Calculated properties

With ωB97M-V//r2SCAN+rVV10, we obtain for (cyclopentadienyl)trimethoxohafnium adsorbed on a full inhibitor layer of acetic acid (bound by AcOH + OH* → C2H3O2* + H2O; 6.7 per nm²), less one molecule per cell, on a-HfO2 (6.7 OH/nm²) (1.19 nm² surface unit cell) (remark: not checked against measurements; includes a rearrangement of the surface; one patch of a glass that a learned potential made) a molecular ΔE_ads (negative for binding) of -1.07 eV.